DFT results

Crystal  Space group  Functional  Net moment [μB per atom]
Sc2Te  P4/nmm  PBE  0.00